Simulation summary

Formula; System; Method; Remark; Result
near-interfacial V_O defect with one H atom added, a-SiO₂ on a-InGaZnO₄, model #2; z = 0.5 Å into amorphous SiO₂, with z = 0 at interface 2; HSE06; "one site in one model; includes a wider rearrangement of the stack; not checked against measurements"; binding energy of H relative to a free H atom (positive if bound), Fermi level at the CBM of amorphous InGaZnO₄ 3.47 eV
Si dangling bond (Si_3≡Si•) with added H near the SiO₂/Si(001) interface; d_int = 0.8 Å (in Si, from interface #2); HISS; "one site in one model; a lower structure may be missing; the same calculation in HSE06 missed its lab check"; "H binding energy at fixed charge state q = 0 (free-atom reference, positive = bound) 3.48 eV; binding energy referenced to a single H atom in vacuum (p-type limit with E_F at the Si VBM, positive for exothermic binding) 3.48 eV; energy required to remove H as a free atom with E_F at the center of the Si bandgap 3.48 eV; E_bind (isolated H atom reference, E_F = E_CBM(Si), > 0 if bound) 3.22 eV"
substitutional C on the Si site with added H near the SiO₂/4H-SiC{0001} interface; distance from interface 1 0.8 Å, within 4H-SiC, (0001) Si-face in contact with SiO₂; r2SCAN; "one site in one model; includes a wider rearrangement of the stack; the passivant doesn't stay bonded at the defect; not checked against measurements"; BE vs. free H atom (E_F at 4H-SiC VB edge, positive = bound) 3.32 eV